Calculated properties

orthorhombic As2 S1 Sc3 [Immm] was studied in DFT-PBEsol, where its density of states N(E) averaged over approximately EF ± 0.2 eV equals 0.293 states/eV per atom. Within DFT-PBEsol, a (101)-oriented tetragonal Ga4 Hf1 V2 surface [I4/mmm] (t_film = 12.0 Å) is found to have a density of states N(E) averaged over approximately EF ± 0.2 eV of 0.671 states/eV per atom. a (010)-oriented monoclinic Hf1 Nb1 Ni1 Si2 surface [C2/m] (t_film = 5.7 Å) was studied in DFT-r2SCAN, where its density of states N(E) averaged over approximately EF ± 0.2 eV equals 0.786 states/eV per atom. A (11-20) film of Au2InSn (about 8 Å thick (on the ordered crystal's own axes)) was studied in HSE03, where its density of states N(E) averaged over approximately EF ± 0.2 eV equals 0.332 states/eV per atom. monoclinic Fe1 Ir2 [C2/m] was studied in DFT-PBEsol (remark: not the ground state), where its density of states N(E) averaged over approximately EF ± 0.2 eV equals 1.136 states/eV per atom, its near-EF spin polarization equals 13.20 % and its highest spin moment of any atom equals 2.019 μB. A (110) film of Al3 Mn1 Ni2 (~8 Å thick, outermost Al replaced by In) was studied in TM, where its density of states N(E) averaged over approximately EF ± 0.2 eV equals 0.473 states/eV per atom, its near-EF spin polarization equals 0.71 % and its highest spin moment of any atom equals 2.897 μB. The (11-20) surface of Hf2NiCu3Al2 [P3m1] (6.2 Å film) was studied in r²SCAN+rVV10, where its density of states N(E) averaged over approximately EF ± 0.2 eV equals 0.649 states/eV per atom. Within EV93, Ru3Ni [P-6m2] is found to have a density of states N(E) averaged over approximately EF ± 0.2 eV of 0.987 states/eV per atom and a ⟨vF⟩ of 3.963 10⁵ m/s. a (110)-oriented tetragonal N5 Sc1 Zr4 surface [I4/m] (t_film = 10.1 Å) was studied in r²SCAN+SOC, where its density of states N(E) averaged over approximately EF ± 0.2 eV equals 0.345 states/eV per atom. Within DFT-HSE06, a (11-20)-oriented rhombohedral ordered SrMg0.5Zn0.5 surface [R3m] (t_film = 4.7 Å) is found to have a density of states N(E) averaged over approximately EF ± 0.2 eV of 0.873 states/eV per atom. Within DFT-r2SCAN, a (100) film of Cu5Zn2Al (about 7 Å thick ({110} on the underlying tetragonal axes), with In for the outermost Al) (remark: doubtful) is found to have a density of states N(E) averaged over approximately EF ± 0.2 eV of 0.330 states/eV per atom. Within DFT-PBEsol, rhombohedral Co4 Pd1 [R-3m] is found to have a density of states N(E) averaged over approximately EF ± 0.2 eV of 0.951 states/eV per atom, a near-EF spin polarization of -65.34 %, a G_VRH of 107.3 GPa, a Young's modulus E in the Hill approximation of 278.1 GPa, an elastic stiffness coefficient c11 of 402.6 GPa and an elastic stiffness coefficient c12 of 149.2 GPa. Within HSE03, the (101) surface of HfTaC2 [P4/nmm] (9.0 Å film) is found to have a density of states N(E) averaged over approximately EF ± 0.2 eV of 0.168 states/eV per atom. The (10-11) surface of Mg2Hf2Pt3 [R-3m] (7.8 Å film) was studied in DFT-HSE06, where its density of states N(E) averaged over approximately EF ± 0.2 eV equals 0.372 states/eV per atom. Within HSEsol, a (101)-oriented tetragonal Cu4 Rh1 Zn5 surface [P4/mmm] (t_film = 8.7 Å) is found to have a density of states N(E) averaged over approximately EF ± 0.2 eV of 0.297 states/eV per atom. a (010)-oriented monoclinic Cr1 Ir1 Ni1 surface [P2_1/m] (t_film = 10.4 Å) was studied in DFT-PBEsol, where its density of states N(E) averaged over approximately EF ± 0.2 eV equals 0.982 states/eV per atom.